DFT results

rutile SnO2 (P42/mnm), C on O's site, charge -1, 1 unpaired electron by DFT-HSE06 -> on-site force constant of C along the softest direction 4.8 eV/Å², on-site force constant of C along the intermediate principal axis 21.6 eV/Å², on-site force constant of C along the stiffest direction 34.2 eV/Å²